Computed values

Σ5 CSL boundary in Mo with a (310) boundary plane by r2SCAN (VASP, on a learned potential's structure, cutoff ev: 450, mesh ang: 45, semicore: True) -> grain-boundary energy γGB 1.85 J/m²